Computed values

Within r2SCAN meta-GGA, the (041) surface of Mg2CdIn5 (space group Pbam) is found to have a work function of 3.9 eV. a MgZr₃Zn₄(116) slab (space group I4/mmm) was studied in r2SCAN meta-GGA, where its work function equals 4.0 eV. Within r2SCAN meta-GGA, a Sc₁₂Co₆Al(110) slab (space group Im-3) is found to have a work function of 3.6 eV. Within r²SCAN+rVV10, an In₃GaP₄(100) slab (space group P-43m) is found to have a work function of 4.8 eV. a Ti₅VC₅(010) slab (space group C2/m) was studied in r2SCAN meta-GGA, where its work function equals 3.9 eV. Within r2SCAN meta-GGA, a Ni₃PdSi₄(011) slab (space group P2₁/m) (no spin) is found to have a work function of 4.7 eV. a HfWSi(210) slab (space group Pnma) was studied in r2SCAN meta-GGA, where its work function equals 4.5 eV. The (210) surface of In3Si23 (space group Pm-3n) was studied in r2SCAN meta-GGA, where its work function equals 4.4 eV. Within r2SCAN meta-GGA, a Sc₃Sb₂Se(01-13) slab (space group P-3m1) is found to have a work function of 3.7 eV. The (20-3) surface of Sc4Zn (space group C2/m) was studied in DFT (PBEsol), where its work function equals 3.6 eV. The (010) surface of Ge5Te6 (space group C2/m) was studied in r²SCAN+D4, where its work function equals 4.9 eV. The (110) surface of Zr3Bi (space group I-4) was studied in r2SCAN meta-GGA, where its work function equals 3.5 eV. Within DFT (PBEsol), a Mo₃Ir(100) slab (space group Pm-3n) is found to have a work function of 4.6 eV. a Pd₄AuB(111) slab (space group C2/m) was studied in r2SCAN meta-GGA, where its work function equals 5.1 eV. a rock-salt TmP(100) slab was studied in r2SCAN meta-GGA, where its work function equals 4.2 eV. a Ca₂Pd₂Sn(101) slab (space group C2/c) was studied in r2SCAN meta-GGA, where its work function equals 3.5 eV.